Computed values

Task: estimate the r²SCAN+rVV10 result for Pa2IBr8 (space group C2/m).
Answer: mean Bader charge (Pa) 2.33 e, mean Bader charge (I) -0.53 e and mean Bader charge (Br) -0.52 e

Task: estimate the r²SCAN result for Sc4Pd3Ag (space group #123).
Answer: states at the Fermi level 0.66 per eV per atom